At the Stillinger-Weber (force field) level, Zn3S2Te in I-4m2 ((001) plane strained biaxially by -4.5%) shows a volume of 22.2 Å³ per atom.